formula, symmetry, case, functional, remark, result
ScSbSe3, R3m, holes, r2SCAN + SOC, "The undoped crystal's own electrons and holes change the coefficient by 10 μV/K or more up to 10¹⁸ per cm³ at 900 K, and the second set's often at heavier doping and lower temperature too. Those values hang on the gap, and on giving electrons and holes the same relaxation time. r2SCAN usually makes a gap too narrow. HSE06 gives these bands a gap of 0.98 eV", maximum power factor per unit relaxation time (PF/τ) at 300 K 5.0 ×10¹⁰ W/(m K² s); maximum power factor per unit relaxation time (PF/τ) at 600 K 14 ×10¹⁰ W/(m K² s); maximum power factor per unit relaxation time (PF/τ) at 900 K 24 ×10¹⁰ W/(m K² s)
Cu2ZnSiTeSe3, Cm, holes, HSE06 + SOC, -, largest ratio of power factor to scattering time at 300 K with a thermopower of at least 100 μV/K in magnitude 5.2 ×10¹⁰ W/(m K² s)
ordered Zr0.5Ti0.5Se2, "P2/m, No. 10", CB electrons, HSE06 + SOC, -, maximum power factor per unit relaxation time (PF/τ) at 300 K 17 ×10¹⁰ W/(m K² s); maximum power factor per unit relaxation time (PF/τ) at 600 K 52 ×10¹⁰ W/(m K² s); maximum power factor per unit relaxation time (PF/τ) at 900 K 84 ×10¹⁰ W/(m K² s)
P4 Ru1 Si4, "P1, No. 1", hole transport, HSE06 + SOC, -, maximum power factor per unit relaxation time (PF/τ) at 300 K 20 ×10¹⁰ W/(m K² s); maximum power factor per unit relaxation time (PF/τ) at 600 K 41 ×10¹⁰ W/(m K² s); maximum power factor per unit relaxation time (PF/τ) at 900 K 58 ×10¹⁰ W/(m K² s)
B1 Ga7 N8, "Cm, No. 8", hole transport, HSE06 + SOC, -, largest ratio of power factor to scattering time at 300 K with a thermopower of at least 100 μV/K in magnitude 12 ×10¹⁰ W/(m K² s)
Ca3 O7 Sn2, "Cmcm, No. 63", CB electrons, r2SCAN + SOC, -, maximum power factor per unit relaxation time (PF/τ) at 300 K 2.8 ×10¹⁰ W/(m K² s); maximum power factor per unit relaxation time (PF/τ) at 600 K 7.6 ×10¹⁰ W/(m K² s); maximum power factor per unit relaxation time (PF/τ) at 900 K 13 ×10¹⁰ W/(m K² s)
Sr3ScRhO6, R-3c, electrons, HSE06 + SOC, -, maximum power factor per unit relaxation time (PF/τ) at 300 K 15 ×10¹⁰ W/(m K² s); maximum power factor per unit relaxation time (PF/τ) at 600 K 21 ×10¹⁰ W/(m K² s); maximum power factor per unit relaxation time (PF/τ) at 900 K 21 ×10¹⁰ W/(m K² s)
ordered Hg0.4Cd0.6Se0.2S0.8, "I-4m2, No. 119", CB electrons, HSE06 + SOC, -, maximum power factor per unit relaxation time (PF/τ) at 300 K 1.3 ×10¹⁰ W/(m K² s); maximum power factor per unit relaxation time (PF/τ) at 600 K 3.6 ×10¹⁰ W/(m K² s); maximum power factor per unit relaxation time (PF/τ) at 900 K 6.3 ×10¹⁰ W/(m K² s)